{"formula": "trigonal Be3Cu5S6Se2", "sg": "P3m1", "xc": "HSE06", "heat of formation [eV/atom]": -0.45}
{"formula": "rhombohedral Nb2AlC", "sg": "R-3m", "case": "+3% biaxial strain parallel to (0001)", "xc": "HSE06", "lowest zone-centre optic mode frequency (negative when imaginary) [cm-1]": 167.1}